First-principles data

1. AgCuCr4Se8 (space group F-43m): r2SCAN maximum phonon frequency 270 cm-1, average phonon wavenumber 163 cm-1, Debye temperature from the first moment of the phonon density of states 313 K, max. phononic bandgap width 0 cm-1, vibrational energy at 0 K 30.3 meV atom⁻¹, heat capacity per unit mass at constant volume and 298 K 0.326 kJ/(kg K)
2. BiTeO4 (space group C2): r2SCAN strongest IR peak position 328 cm-1, IIR of the strongest band 480 km/mol, total intensity of the IR-active modes 6411 km/mol, frequency of the highest polar LO mode 741 cm-1